Calculated properties

Task: estimate the r²SCAN result for CaZnTeS(011̄8) in #160.
Answer: surface energy 0.4 J/m2

Task: estimate the r2SCAN+rVV10 result for InSnS₃(21̄1̄6) in #148 (remark: perhaps lowered by a distortion).
Answer: surface energy 0.3 J/m2

Q: What does r²SCAN give for YVNi₂Sn₂(0001) in #160 (without spin polarization) (remark: may be polar)?
A: The surface energy is 1.3 J/m2.

Q: What does r²SCAN give for Ba₆PtAg(001) in #5?
A: The surface energy is 0.2 J/m2.

Task: estimate the r²SCAN result for the (10-11) surface of ZrTi2N in P63/mmc.
Answer: surface energy 2.0 J/m2

Q: What does r2SCAN+rVV10 give for Rb₂Hg₃Sn₂S₈(110) in #14?
A: The surface energy is 0.4 J/m2.

Q: What does r2SCAN+rVV10 give for the (100) surface of Al4Sb3As in P-43m?
A: The surface energy is 1.0 J/m2.

Q: What does r²SCAN give for Ti₄Al₃(101̄1) in #191?
A: The surface energy is 2.1 J/m2.

Task: estimate the r²SCAN result for the (203) surface of Y4Pd3Ga16 in P4/mmm.
Answer: surface energy 1.1 J/m2

Q: What does r²SCAN give for alpha-Ga₂O₃(0001)?
A: The surface energy is 1.2 J/m2.

Q: What does r²SCAN give for the (100) surface of Mn3Co3Ga2 in P-4m2?
A: The surface energy is 2.0 J/m2.

Task: estimate the r²SCAN result for BaAgIn₂Sn(110) in #107.
Answer: surface energy 0.6 J/m2

Q: What does r²SCAN give for the (100) surface of HfFe2Si2 in Pbcm?
A: The surface energy is 2.1 J/m2.

Task: estimate the r²SCAN result for ScFeCo₂(011̄8) in #166.
Answer: surface energy 2.2 J/m2

Task: estimate the GGA-PBEsol result for the (211) surface of KSmB12 in Fm-3m.
Answer: surface energy 2.3 J/m2

Task: estimate the r2SCAN+rVV10 result for the (001) surface of HoZnIn5 in P4/mmm.
Answer: surface energy 0.8 J/m2

Task: estimate the r²SCAN result for the (100) surface of Cs4IrO5 in I4.
Answer: surface energy 0.3 J/m2

Q: What does r2SCAN+rVV10 give for the (101) surface of LaCuOS in P4/nmm?
A: The surface energy is 1.0 J/m2.

Task: estimate the r²SCAN result for gamma-MnSe(101̄0).
Answer: surface energy 0.5 J/m2

Task: estimate the r2SCAN+rVV10 result for Ag₂ZnSiTe₄(001) in #121.
Answer: surface energy 0.4 J/m2

Q: What does r²SCAN give for Ag₂GeO₃(110) in #36?
A: The surface energy is 0.4 J/m2.

Task: estimate the r²SCAN result for Sc₅S₇(311̄) in #12.
Answer: surface energy 0.6 J/m2

Q: What does r2SCAN+rVV10 give for Ga₅As₃Te₃(001) in #8?
A: The surface energy is 0.6 J/m2.

Q: What does r²SCAN give for Zn₂Sn₂Sb₃P(100) in #5?
A: The surface energy is 0.6 J/m2.

Q: What does r²SCAN give for Y₅Si₃C(101̄1) in #193 (remark: perhaps lowered by a distortion)?
A: The surface energy is 1.1 J/m2.

Q: What does GGA-PBEsol give for V₈Sn(011̄2) in #148?
A: The surface energy is 2.4 J/m2.

Task: estimate the r2SCAN+rVV10 result for KNa₂Sb(110) in #225.
Answer: surface energy 0.5 J/m2

Q: What does r²SCAN give for GdCo₂Ge₂(104) in #139?
A: The surface energy is 1.4 J/m2.

Task: estimate the r²SCAN result for Ca₃CdTe₄(110) in #215.
Answer: surface energy 0.3 J/m2

Q: What does r2SCAN+rVV10 give for ErAgTe₂(102) in #113?
A: The surface energy is 0.6 J/m2.

Q: What does r²SCAN give for the (103) surface of Sc3GeS2 in Immm?
A: The surface energy is 0.7 J/m2.

Q: What does r²SCAN give for TaMo₃(001) in #71?
A: The surface energy is 3.0 J/m2.